Calculated properties

[PBEsol] BiGaO3(11-20) surface (No. 148), 10.3-Å-thick slab: surface energy σ = 0.62 J m-2
[PBEsol] SrLaAuGe(110) surface (No. 216), 10.6-Å-thick slab: surface energy σ = 0.71 J m-2
[vdW-DF2] BaLa2Co(11-20) surface (No. 166), 6.0-Å-thick slab (remark: doubtful: it includes the strain energy of another functional's geometry): surface energy σ = 0.60 J m-2
[SOGGA] RhPt2Pd8(001) surface (No. 12), 17.7-Å-thick slab (remark: doubtful: it includes the strain energy of another functional's geometry): surface energy σ = 2.35 J m-2
[PBEsol] Mn2AlO6(10-10) surface (No. 162), 4.1-Å-thick slab (remark: doubtful): surface energy σ = 2.07 J m-2
[BEEF-vdW] CsCO3 (R-3c), (11-20) surface, 8.9 Å film (remark: doubtful: it includes the strain energy of another functional's geometry): surface energy σ = 0.21 J m-2
[HSE06] La2Pd2Cu(100) surface (No. 71), 6.8-Å-thick slab (remark: doubtful: it includes the strain energy of another functional's geometry): surface energy σ = 1.06 J m-2
[WC] PbS(010) surface (No. 11), 6.0-Å-thick slab (remark: doubtful: it includes the strain energy of another functional's geometry): surface energy σ = 0.44 J m-2
[MACE-MPA-0 (machine-learned potential)] HfTiFeIr (F-43m), (110) surface, 4.4 Å film: surface energy σ = 1.79 J m-2
[WC] AgSn5(010) surface (No. 65), 14.7-Å-thick slab (remark: doubtful: it includes the strain energy of another functional's geometry): surface energy σ = 0.43 J m-2
[r2SCAN+rVV10] ordered Rb0.5Na0.5PbAs(11-20) surface (No. 156), 10.7-Å-thick slab (remark: doubtful: it includes the strain energy of another functional's geometry): surface energy σ = 0.52 J m-2
[r²SCAN] Ru5Ni2(11-20) surface (No. 166), 6.6-Å-thick slab: surface energy σ = 2.75 J m-2
[SCAN] SrHN(100) surface (No. 63), 12.9-Å-thick slab (remark: doubtful: it includes the strain energy of another functional's geometry): surface energy σ = 0.51 J m-2
[r2SCAN+SOC] HfCuSiAs(100) surface (No. 129), 3.6-Å-thick slab: surface energy σ = 1.49 J m-2
[r²SCAN] Hf2ZrN(100) surface (No. 52), 11.1-Å-thick slab: surface energy σ = 2.67 J m-2
[HSE06] Au2Cu3(0001) surface (No. 166), 14.3-Å-thick slab (remark: doubtful: it includes the strain energy of another functional's geometry): surface energy σ = 1.17 J m-2 [expt.: Cu0.6Au0.4 (alloy): mean surface energy = 0.93 J/m² (1123 K)]
[PBEsol] HgAsP(11-20) surface (No. 156), 10.5-Å-thick slab: surface energy σ = 0.53 J m-2
[SevenNet-0 (machine-learned potential)] SrNiTeO6(11-20) surface (No. 149), 5.0-Å-thick slab: surface energy σ = 0.78 J m-2
[PBEsol] NbCu2(100) surface (No. 139), 6.8-Å-thick slab: surface energy σ = 2.35 J m-2
[PET-OMat-S (machine-learned potential)] TiCoNi2Si2(100) surface (No. 11), 11.4-Å-thick slab: surface energy σ = 1.86 J m-2
[HSE06] Ti2ZnSn(100) surface (No. 139), 4.0-Å-thick slab (remark: doubtful: it includes the strain energy of another functional's geometry): surface energy σ = 1.56 J m-2
[r²SCAN] Ir2RhAl8(001) surface (No. 71), 17.1-Å-thick slab: surface energy σ = 1.82 J m-2
[LDA] ordered In0.2Ga0.8P(11-20) surface (No. 160), 3.9-Å-thick slab (remark: doubtful: it includes the strain energy of another functional's geometry): surface energy σ = 0.73 J m-2
[r²SCAN] Ag2CdGeSe3Te(010) surface (No. 8), 16.8-Å-thick slab: surface energy σ = 0.34 J m-2